formula	system	theory	remark	result
aqueous cleavage of the Ge-Ge bond of Ge(OH)-Ge at a corner of a ten-atom cage cut from germanium and capped with H, as on a (111) face (a cluster model of germanium) by water	neat H₂O, associative path, 3 added explicit H₂O	r²SCAN-D4/SMD//B3LYP-D4	this method missed its lab check	G(reactant complex) − G(separated reactants) at 25 °C 9.2 kJ mol⁻¹; free-energy difference at 25 °C (first intermediate, an adduct, minus separated reactants) 115.3 kJ mol⁻¹; Gibbs energy of the 2nd intermediate with respect to the infinitely separated reactants at 25 °C (bond ruptured, new group attached to the centre) 126.5 kJ mol⁻¹; free-energy change for forming the third intermediate (cleaved bond, new group at the reaction centre) from the separated reactants at 25 °C 127.9 kJ mol⁻¹; Gibbs free energy of the product complex relative to the separated reactants at 25 °C 26.8 kJ mol⁻¹
OH⁻ attack on an In(OH)₂(H₂O)-NHIn(OH)₂(H₂O) cluster representing InN with In–N bond rupture in aqueous medium	3 extra explicit H2O, [etchant] = 1 M, hydrolysis pathway	r²SCAN-D4/SMD//B3LYP-D4	this method missed its lab check; includes the metal's uptake of water; the metal may hold too few waters; forms with a further bridge, which can be much lower, were left out	G(reactant complex) − G(separated reactants) at 25 °C -63.5 kJ mol⁻¹; ΔG_TS (relative to separated reactants, In-N breaking, H transfer, T = 25 °C) -7.2 kJ mol⁻¹; Gibbs free energy of the product complex relative to the separated reactants at 25 °C -77.0 kJ mol⁻¹
oxidation of the Si–Ge bond in the SiGe cluster model Si(GeH₃)(OH)₂-GeH₃ by H₂O₂ in aqueous solution	no additional explicit waters, 1 M etchant, concerted oxidation	LC-ωPBE-D3(BJ)/SMD//B3LYP-D4	this method missed its lab check	G(reactant complex) − G(separated reactants) at 25 °C 27.7 kJ mol⁻¹; Gibbs energy of the transition state relative to the separated reactants (Si-O forms, Ge-O forms, Si-Ge breaks, O-O breaks and H transfer, 25 °C) 159.8 kJ mol⁻¹; Gibbs free energy of the product complex relative to the separated reactants at 25 °C -453.5 kJ mol⁻¹
aqueous oxidation of the Si-H bond of Si(SiH₃)₂F-H (a cluster model of silicon) by H₂O₂ with HCl	3 more explicit waters, c(etchant) = 1 mol/L, etchant preassembled, oxidation in multiple steps	DLPNO-CCSD(T)/CBS//B3LYP-D4 plus ωB97M-V/SMD solvation	this method missed its lab check	G(reactant complex) − G(separated reactants) at 25 °C 15.0 kJ mol⁻¹; G(adduct intermediate) − G(separated reactants) at 25 °C 77.7 kJ mol⁻¹; ΔG‡ of TS2 measured from the separated reactants at 25 °C (H–O formation with Si–H and O–O scission) 114.8 kJ mol⁻¹; Gibbs free energy of the product complex relative to the separated reactants at 25 °C -439.2 kJ mol⁻¹
Si–Si bond rupture on H₂O attack in aqueous medium (silicon represented by the cluster SiH₂(SiH₃)–SiH₃)	microsolvated by 4 additional waters, in pure water, direct adduct-free channel	r²SCAN-D4/SMD//B3LYP-D4	this method missed its lab check	G(reactant complex) − G(separated reactants) at 25 °C 25.8 kJ mol⁻¹; ΔG_TS vs. isolated reactants (Si–O formation + Si–Si scission + 4 H transfers, T = 25 °C) 119.2 kJ mol⁻¹; Gibbs free energy of the product complex relative to the separated reactants at 25 °C -35.1 kJ mol⁻¹
B-N bond hydrolysis of B(NH₂)(OH)-NHB(NH₂)₂ (BN cluster model) in water	neat H₂O, associative path, 3 added explicit H₂O	DLPNO-CCSD(T)/CBS//B3LYP-D4 plus ωB97M-V/SMD solvation	this method missed its lab check	G(reactant complex) − G(separated reactants) at 25 °C 21.0 kJ mol⁻¹; free-energy difference at 25 °C (first intermediate, an adduct, minus separated reactants) 83.1 kJ mol⁻¹; ΔG(separated reactants → TS2) at 25 °C with 3 H transfers in TS2 94.1 kJ mol⁻¹; free energy of intermediate 2 (an adduct) with respect to the isolated reactants at 25 °C 10.6 kJ mol⁻¹; ΔG(separated reactants → adduct IM3) at 25 °C 39.6 kJ mol⁻¹; Gibbs free energy of the fourth transition state (H transfer) relative to the separated reactants at 25 °C 40.4 kJ mol⁻¹
aqueous cleavage of the Si-H bond of Si-H at a corner of a ten-atom cage cut from silicon and capped with H, as on a (111) face (a cluster model of silicon) by OH⁻ with N(CH3)4⁺	1 M pre-complexed etchant, +3 explicit H2O, associative route	r²SCAN-D4/SMD//B3LYP-D4	this method missed its lab check	G(reactant complex) − G(separated reactants) at 25 °C 28.0 kJ mol⁻¹; first transition-state free energy referenced to the reactants at infinite separation (silicon–oxygen bond formation, 25 °C) 54.8 kJ mol⁻¹; free-energy difference at 25 °C (first intermediate, an adduct, minus separated reactants) 28.5 kJ mol⁻¹; ΔG(isolated reactants → transition state 2) for cleavage of the Si–H bond at 25 °C 69.5 kJ mol⁻¹; Gibbs energy of the 2nd intermediate with respect to the infinitely separated reactants at 25 °C (bond ruptured, new group attached to the centre) 47.0 kJ mol⁻¹; Gibbs free energy of the product complex relative to the separated reactants at 25 °C -67.2 kJ mol⁻¹
Si-O bond scission in Si(CH₃)(OH)₂-OSi(OH)₃ (low-k SiCOH cluster model) by aqueous HF₂⁻ in the presence of NH₄⁺	1 M pre-complexed etchant, +3 explicit H2O, associative route	r²SCAN-D4/SMD//B3LYP-D4	this method missed its lab check	G(reactant complex) − G(separated reactants) at 25 °C -9.5 kJ mol⁻¹; free energy of TS1 with respect to the isolated reactants at 25 °C (Si–F formation with 2 H transfers) 43.6 kJ mol⁻¹; free-energy difference at 25 °C (first intermediate, an adduct, minus separated reactants) 21.0 kJ mol⁻¹; ΔG of TS2 vs. separated reactants (H transfer, 25 °C) 34.7 kJ mol⁻¹; free energy of intermediate 2 (an adduct) with respect to the isolated reactants at 25 °C 29.8 kJ mol⁻¹; Gibbs free energy change at 25 °C from the isolated reactants to the third transition state (transfer of hydrogen) 37.5 kJ mol⁻¹
aqueous Si(SiH₃)₃–F + H2O reaction (Si–F cleavage, cluster model of Si following a halogen etch)	1 M etchant, no further explicit water, direct path not via an adduct	PBE0-D3(BJ)/SMD//B3LYP-D4	this method missed its lab check	G(reactant complex) − G(separated reactants) at 25 °C 17.6 kJ mol⁻¹; relative free energy of the TS (Si-O formation, Si-F cleavage and H transfer, separated reactants = 0, 25 °C) 130.2 kJ mol⁻¹; Gibbs free energy of the product complex relative to the separated reactants at 25 °C 30.1 kJ mol⁻¹
Si-N cleavage reaction in silicon nitride wet etching by aqueous H₂PO₄⁻ (model cluster Si(NHSiH₃)₂(NH₂)-NHSiH₃)	3 additional explicit water molecules, 1 M etchant, associative mechanism	PBE0-D3(BJ)/SMD//B3LYP-D4	this method missed its lab check	G(reactant complex) − G(separated reactants) at 25 °C 8.4 kJ mol⁻¹; first transition-state free energy referenced to the reactants at infinite separation (silicon–oxygen bond formation, 25 °C) 36.0 kJ mol⁻¹; free-energy difference at 25 °C (first intermediate, an adduct, minus separated reactants) -3.6 kJ mol⁻¹; ΔG of TS2 vs. separated reactants (H transfer, 25 °C) 2.5 kJ mol⁻¹; free energy of intermediate 2 (an adduct) with respect to the isolated reactants at 25 °C 7.2 kJ mol⁻¹; ΔG‡ for Si-N bond cleavage via TS3 measured from the separated reactants at 25 °C 16.8 kJ mol⁻¹
aqueous cleavage of the Ti-N bond of Ti(OOH)(OH)2-NHTi(OH)3 (a cluster model of titanium nitride in peroxide) by HF2⁻	3 additional explicit waters, etchant concentration 1 mol/L, via initial coordination of the entering group to the metal	PBE0-D3(BJ)/SMD//B3LYP-D4	this method missed its lab check; includes the metal's uptake of water; the metal may hold too few waters; forms with a further bridge, which can be much lower, were left out	G(reactant complex) − G(separated reactants) at 25 °C 8.8 kJ mol⁻¹; first transition-state free energy referenced to the reactants at infinite separation (titanium–fluorine bond formation, 25 °C) 15.7 kJ mol⁻¹; Gibbs energy with respect to the infinitely separated reactants of the intermediate with the bond intact and a new group other than water coordinated to the metal at 25 °C -34.8 kJ mol⁻¹; Gibbs free energy of the product complex relative to the separated reactants at 25 °C -91.5 kJ mol⁻¹
water attack on Ge(GeH₃)(SiH₃)₂–H (molecular model of SiGe) with Ge–H bond scission in the aqueous phase	microsolvated by 3 additional waters, in pure water, direct adduct-free channel	ωB97M-V/SMD//B3LYP-D4	this method missed its lab check	G(reactant complex) − G(separated reactants) at 25 °C 20.9 kJ mol⁻¹; ΔG‡ vs. separated reactants (Ge–O formation, Ge–H cleavage, H transfer, 25 °C) 193.9 kJ mol⁻¹; Gibbs free energy of the product complex relative to the separated reactants at 25 °C 29.1 kJ mol⁻¹
HF₂⁻ attack on a SiF₃-OSiH₃ cluster representing SiO₂ with Si–O bond rupture in aqueous medium	4 additional explicit water molecules, 1 M etchant, associative mechanism	ωB97M-V/SMD//B3LYP-D4	this method missed its lab check	G(reactant complex) − G(separated reactants) at 25 °C 19.4 kJ mol⁻¹; G(TS1) − G(separated reactants) for Si–F bond formation with H transfer at 25 °C 25.1 kJ mol⁻¹; free-energy difference at 25 °C (first intermediate, an adduct, minus separated reactants) -22.4 kJ mol⁻¹; TS2 free energy at 25 °C referenced to infinitely separated reactants (Si-F bond forming, 3 H transfers) -3.4 kJ mol⁻¹; free energy of intermediate 2 (an adduct) with respect to the isolated reactants at 25 °C -48.2 kJ mol⁻¹; ΔG‡ for Si-O bond cleavage via TS3 measured from the separated reactants at 25 °C -22.4 kJ mol⁻¹
HF₂⁻ attack on a Si(OH)₂F-OSiH₃ cluster representing SiO₂ with Si–O bond rupture in aqueous medium	1 explicit waters beyond the reactants, c(etchant) = 1 mol/L, associative	PBE0-D3(BJ)/SMD//B3LYP-D4	this method missed its lab check; with so few waters the separated reactants lie too high, so the etchant seems too reactive	G(reactant complex) − G(separated reactants) at 25 °C -0.1 kJ mol⁻¹; first transition-state free energy referenced to the reactants at infinite separation (silicon–fluorine bond formation, 25 °C) 26.0 kJ mol⁻¹; G(adduct intermediate) − G(separated reactants) at 25 °C 11.8 kJ mol⁻¹; Gibbs free energy of TS2 (Si–O bond cleavage with H transfer) relative to the separated reactants at 25 °C 36.8 kJ mol⁻¹; Gibbs free energy of the product complex relative to the separated reactants at 25 °C -8.6 kJ mol⁻¹
the aqueous cleavage of the Si-C bond of SiF3-C≡CH (a cluster model of a low-k film, as made or after a plasma) by water	3 further explicit waters, in pure water, associative path	r²SCAN-D4/SMD//B3LYP-D4	this method missed its lab check	G(reactant complex) − G(separated reactants) at 25 °C 18.8 kJ mol⁻¹; free-energy difference at 25 °C (first intermediate, an adduct, minus separated reactants) -1.3 kJ mol⁻¹; free energy of intermediate 2 (an adduct) with respect to the isolated reactants at 25 °C -6.7 kJ mol⁻¹; Gibbs energy of the third transition state relative to the separated reactants (Si-C breaks and 2 H transfers, 25 °C) 56.0 kJ/mol; Gibbs free energy of the product complex relative to the separated reactants at 25 °C -51.6 kJ mol⁻¹
GeH(GeH₃)₂-GeH₃ + ClO⁻ reaction (aqueous Ge-Ge oxidation, cluster model of Ge)	+3 explicit H2O, 1 M etchant, 1-step oxidation	ωB97M-V/C-PCM//B3LYP-D4	this method missed its lab check	G(reactant complex) − G(separated reactants) at 25 °C 40.5 kJ mol⁻¹; Gibbs energy of the transition state relative to the separated reactants (2 Ge-O bonds form, Ge-Ge breaks and O-Cl breaks, 25 °C) 117.7 kJ/mol; Gibbs free energy of the product complex relative to the separated reactants at 25 °C -291.2 kJ mol⁻¹
reaction of HCl with the indium silicate model compound In(OH)₂(H₂O)-OSi(OH)₃ to break the In–O bond under aqueous conditions	with 3 extra waters treated explicitly, 1 mol L⁻¹ preassembled etchant, metal first coordinates the incoming group	r²SCAN-D4/SMD//B3LYP-D4	this method missed its lab check; includes the metal's uptake of water; the metal may hold too few waters; forms with a further bridge, which can be much lower, were left out	G(reactant complex) − G(separated reactants) at 25 °C -79.7 kJ mol⁻¹; first transition-state free energy referenced to the reactants at infinite separation (indium–chlorine bond formation, 25 °C) -59.2 kJ mol⁻¹; Gibbs energy change at 25 °C from the separated reactants to the first intermediate (bond uncleaved, metal bearing a new group other than water) -92.4 kJ mol⁻¹; ΔG(separated reactants → TS2) at 25 °C with 2 H transfers in TS2 -78.9 kJ mol⁻¹; ΔG(IM2) relative to isolated reactants (bond unbroken, new metal-bound group other than H₂O, T = 25 °C) -81.7 kJ mol⁻¹; ΔG‡ for In-O bond cleavage via TS3 measured from the separated reactants at 25 °C -66.5 kJ mol⁻¹
Ge–Si bond cleavage in Ge(OH)₃-SiH₃ (SiGe cluster model) by HF₂⁻ and NH₄⁺ in aqueous solution	1 M pre-complexed etchant, +3 explicit H2O, associative route	LC-ωPBE-D3(BJ)/SMD//B3LYP-D4	this method missed its lab check	G(reactant complex) − G(separated reactants) at 25 °C 12.7 kJ mol⁻¹; first transition-state free energy referenced to the reactants at infinite separation (germanium–fluorine bond formation, 25 °C) 45.5 kJ mol⁻¹; G(adduct intermediate) − G(separated reactants) at 25 °C 36.4 kJ mol⁻¹; relative Gibbs energy of TS2 at 25 °C (Ge-Si cleavage and 2 H transfers, separated reactants set to zero) 175.9 kJ mol⁻¹; Gibbs free energy of the product complex relative to the separated reactants at 25 °C 13.4 kJ mol⁻¹
aqueous, acetic acid-promoted hydrolysis of the Si–N linkage of the silicon nitride cluster Si(NHSiH₃)₂(OH)–NHSiH₃	3 additional explicit water molecules, 1 M etchant, associative mechanism	LC-ωPBE-D3(BJ)/SMD//B3LYP-D4	this method missed its lab check	G(reactant complex) − G(separated reactants) at 25 °C 18.3 kJ mol⁻¹; G(TS1) − G(separated reactants) for Si–O bond formation with H transfer at 25 °C 60.2 kJ mol⁻¹; G(adduct intermediate) − G(separated reactants) at 25 °C 27.3 kJ mol⁻¹; Gibbs free energy of the product complex relative to the separated reactants at 25 °C -9.5 kJ mol⁻¹
Si–N bond cleavage by F⁻ in the silicon nitride cluster model SiF₃-N(SiH₃)₂ in aqueous solution	without additional explicit water molecules, etchant 1 mol L⁻¹, associative route	LC-ωPBE-D3(BJ)/SMD//B3LYP-D4	this method missed its lab check; with so few waters the separated reactants lie too high, so the etchant seems too reactive	G(reactant complex) − G(separated reactants) at 25 °C 20.5 kJ mol⁻¹; first transition-state free energy referenced to the reactants at infinite separation (silicon–fluorine bond formation, 25 °C) 27.3 kJ mol⁻¹; G(adduct intermediate) − G(separated reactants) at 25 °C -108.8 kJ mol⁻¹; Gibbs free energy of the product complex relative to the separated reactants at 25 °C 69.4 kJ mol⁻¹
Si-N cleavage reaction in silicon nitride wet etching by aqueous H₂F₃⁻ (model cluster Si(NH₂)₂(OH)-N(SiH₃)₂)	3 additional explicit water molecules, 1 M etchant, associative mechanism	r²SCAN-D4/SMD//B3LYP-D4	this method missed its lab check	G(reactant complex) − G(separated reactants) at 25 °C -11.6 kJ mol⁻¹; G(TS1) − G(separated reactants) for Si–F bond formation with H transfer at 25 °C 22.8 kJ mol⁻¹; free-energy difference at 25 °C (first intermediate, an adduct, minus separated reactants) -33.6 kJ mol⁻¹; ΔG(separated reactants → TS2) at 25 °C with 2 H transfers in TS2 -22.0 kJ mol⁻¹; free energy of intermediate 2 (an adduct) with respect to the isolated reactants at 25 °C -45.5 kJ mol⁻¹; ΔG(separated reactants → adduct IM3) at 25 °C -91.7 kJ mol⁻¹
aqueous cleavage of the Si-Si bond of SiF3-SiH2CH3 (a cluster model of carbon-doped silicon) by water	neat H₂O, associative path, 3 added explicit H₂O	ωB97M-V/SMD//B3LYP-D4	this method missed its lab check	G(reactant complex) − G(separated reactants) at 25 °C 20.1 kJ mol⁻¹; first transition-state free energy referenced to the reactants at infinite separation (silicon–oxygen bond formation, 25 °C) 21.3 kJ mol⁻¹; free-energy difference at 25 °C (first intermediate, an adduct, minus separated reactants) 19.4 kJ mol⁻¹; Gibbs energy at 25 °C of the second transition state, where the silicon–oxygen bond forms, referenced to infinitely separated reactants 43.7 kJ mol⁻¹; free energy of intermediate 2 (an adduct) with respect to the isolated reactants at 25 °C 37.7 kJ mol⁻¹; Gibbs energy of the third transition state relative to the separated reactants (Si-Si breaks and H transfer, 25 °C) 128.4 kJ/mol
Ge–Si bond-breaking reaction of the SiGe model cluster Ge(SiH₃)(OH)₂-SiH₃ with HF and AcOH in water	1 M pre-complexed etchant, +3 explicit H2O, associative route	ωB97M-V/C-PCM//B3LYP-D4	this method missed its lab check	G(reactant complex) − G(separated reactants) at 25 °C 14.0 kJ mol⁻¹
aqueous cleavage of the Si-C bond of Si(OH)-CH2 at a corner of the cage Si4(CH2)6, whose other corners bear H (a cluster model of SiC) by water	3 additional explicit waters, pure water, dissociative mechanism	ωB97M-V/SMD//B3LYP-D4	this method missed its lab check	G(reactant complex) − G(separated reactants) at 25 °C 18.2 kJ mol⁻¹; Gibbs energy of the first transition state relative to the separated reactants (Si-C breaks and 3 H transfers, 25 °C) 208.5 kJ/mol; free energy of the bond-cleaved intermediate (no replacement group bound) with respect to the isolated reactants at 25 °C 107.5 kJ mol⁻¹; Gibbs free energy of the product complex relative to the separated reactants at 25 °C -54.9 kJ mol⁻¹
the aqueous oxidation of the Si-H bond of Si(OH)-H on an edge of a ten-atom cage cut from silicon and capped with H, as on a (100) face (a cluster model of silicon) by H2O2 with HCl	3 further explicit waters, etchant at 1 mol/L, its parts already together, multistep oxidation	ωB97M-V/C-PCM//B3LYP-D4	this method missed its lab check	G(reactant complex) − G(separated reactants) at 25 °C 29.1 kJ mol⁻¹; G(TS1) − G(separated reactants) for Si–O bond formation with H transfer at 25 °C 43.3 kJ mol⁻¹; free-energy difference at 25 °C (first intermediate, an adduct, minus separated reactants) 29.6 kJ mol⁻¹; free energy of intermediate 2 (an adduct) with respect to the isolated reactants at 25 °C 42.7 kJ mol⁻¹; Gibbs energy of the third transition state relative to the separated reactants (H-O forms, Si-H breaks, O-O breaks and 2 H transfers, 25 °C) 109.4 kJ/mol; Gibbs free energy of the product complex relative to the separated reactants at 25 °C -431.5 kJ mol⁻¹
scission of the In-O linkage in In(OH)₂(H₂O)-OZn(OH)(H₂O)₂, a cluster model for an oxide containing In, Ga, Zn or Sn such as IGZO or ITO, by the HF₂⁻ anion in water	3 additional explicit waters, etchant concentration 1 mol/L, via initial coordination of the entering group to the metal	ωB97M-V/C-PCM//B3LYP-D4	this method missed its lab check; includes the metal's uptake of water; the metal may hold too few waters; forms with a further bridge, which can be much lower, were left out	G(reactant complex) − G(separated reactants) at 25 °C -44.1 kJ mol⁻¹; Gibbs energy change at 25 °C from the separated reactants to the first intermediate (bond uncleaved, metal bearing a new group other than water) -60.5 kJ mol⁻¹
Si–N bond scission by aqueous HF/HCl in the SiN_x model cluster Si(NH₂)(OH)₂-NHSiH₃	1 M pre-complexed etchant, +3 explicit H2O, associative route	ωB97M-V/C-PCM//B3LYP-D4	this method missed its lab check	G(reactant complex) − G(separated reactants) at 25 °C -36.4 kJ mol⁻¹; G(TS1) − G(separated reactants) for Si–F bond formation with H transfer at 25 °C -18.8 kJ mol⁻¹; free-energy difference at 25 °C (first intermediate, an adduct, minus separated reactants) -51.5 kJ mol⁻¹; free energy of intermediate 2 (an adduct) with respect to the isolated reactants at 25 °C -92.6 kJ mol⁻¹; Gibbs free energy of the product complex relative to the separated reactants at 25 °C -120.9 kJ mol⁻¹
reaction of HF₂⁻ with the SiGe oxide model cluster Ge(OH)₃-OSiH₃ in water that breaks the Ge–O bond	1 explicit waters beyond the reactants, c(etchant) = 1 mol/L, associative	LC-ωPBE-D3(BJ)/SMD//B3LYP-D4	this method missed its lab check; with so few waters the separated reactants lie too high, so the etchant seems too reactive	G(reactant complex) − G(separated reactants) at 25 °C 16.7 kJ mol⁻¹; first transition-state free energy referenced to the reactants at infinite separation (germanium–fluorine bond formation, 25 °C) 26.5 kJ mol⁻¹; G(adduct intermediate) − G(separated reactants) at 25 °C 14.1 kJ mol⁻¹; Gibbs free energy of TS2 (Ge–O bond cleavage with H transfer) relative to the separated reactants at 25 °C 31.9 kJ mol⁻¹; Gibbs free energy of the product complex relative to the separated reactants at 25 °C 1.8 kJ mol⁻¹
oxidation of the In–P bond in the InP cluster model In(OH)₂(H₂O)-PH₂ by H₂O₂ in aqueous solution	with 2 extra water molecules treated explicitly, 1 mol L⁻¹ etchant, oxidation via a multistep mechanism	ωB97M-V/C-PCM//B3LYP-D4	this method missed its lab check; includes the metal's uptake of water; the metal may hold too few waters	G(reactant complex) − G(separated reactants) at 25 °C -25.3 kJ mol⁻¹; ΔG_INT1 vs. separate reactants (oxidant split, bond unbroken, no new ligand other than H2O on the metal, 25 °C) -323.9 kJ mol⁻¹; Gibbs energy of the second intermediate relative to the separated reactants (with the bond whole and a new group other than water on the metal after the oxidant has split, 25 °C) -333.1 kJ/mol; free energy of the third transition state (2 hydrogen transfers) relative to the isolated reactants at 25 °C -301.9 kJ mol⁻¹; Gibbs energy of the third intermediate relative to the separated reactants (with the bond whole and a new group other than water on the metal after the oxidant has split, 25 °C) -328.0 kJ/mol; G(TS4) − G(separated reactants) for In–O bond formation at 25 °C -319.4 kJ mol⁻¹
Mo-O bond breaking by HF(aq) in MoO₃ modeled as a MoO₂(OH)-OMoO₂OH cluster	4 additional explicit waters, etchant concentration 1 mol/L, via initial coordination of the entering group to the metal	ωB97M-V/C-PCM//B3LYP-D4	this method missed its lab check; includes the metal's uptake of water; the metal may hold too few waters; forms with a further bridge, which can be much lower, were left out	G(reactant complex) − G(separated reactants) at 25 °C -16.4 kJ mol⁻¹; G(TS1) − G(separated reactants) for Mo–F bond formation with H transfer at 25 °C -1.2 kJ mol⁻¹; Gibbs energy with respect to the infinitely separated reactants of the intermediate with the bond intact and a new group other than water coordinated to the metal at 25 °C -44.7 kJ mol⁻¹; Gibbs free energy of TS2 (Mo–O bond cleavage with H transfer) relative to the separated reactants at 25 °C 9.1 kJ mol⁻¹; Gibbs free energy of the product complex relative to the separated reactants at 25 °C -31.0 kJ mol⁻¹
the aqueous cleavage of the Si-O bond of SiH(GeH3)2-OH (a cluster model of SiGe) by HF with H3O⁺	3 further explicit waters, etchant at 1 mol/L, its parts already together, associative path	LC-ωPBE-D3(BJ)/SMD//B3LYP-D4	this method missed its lab check	G(reactant complex) − G(separated reactants) at 25 °C 16.2 kJ mol⁻¹; free energy of TS1 with respect to the isolated reactants at 25 °C (Si–F formation with 3 H transfers) 44.1 kJ mol⁻¹; G(adduct intermediate) − G(separated reactants) at 25 °C 17.3 kJ mol⁻¹; Gibbs free energy of the product complex relative to the separated reactants at 25 °C 5.7 kJ mol⁻¹
aqueous cleavage of the Si-Si bond of SiH(OSiH3)2-SiH3 (a cluster model of silicon's native oxide) by water (helped by H3PO4)	3 additional explicit water molecules, 1 M etchant, associative mechanism	r²SCAN-D4/SMD//B3LYP-D4	this method missed its lab check	G(reactant complex) − G(separated reactants) at 25 °C 30.4 kJ mol⁻¹; G(TS1) − G(separated reactants) for Si–O bond formation with H transfer at 25 °C 78.9 kJ mol⁻¹; G(adduct intermediate) − G(separated reactants) at 25 °C 65.7 kJ mol⁻¹; free energy of the second transition state (Si–Si bond breaking, 2 hydrogen transfers) with respect to the isolated reactants at 25 °C 105.2 kJ mol⁻¹; Gibbs free energy of the product complex relative to the separated reactants at 25 °C -86.8 kJ mol⁻¹